Simulation summary

crystal  system  method  remark  segregation-induced change in GB specific resistance [fΩ m²]  specific resistance [fΩ m²]  average electron reflection coefficient [%]  G/A (Landauer) [×10¹⁵ S/m²]
O solute at the (11-22)[1-100] STGB in hcp Ru  interstitial dopant, areal concentration 1.06×10¹⁸ m⁻²  LAK + Landauer transport  the same calculation in r2SCAN missed its lab check on pure metals' clean boundaries; may not be converged  0.075  0.468  44.1  0.9418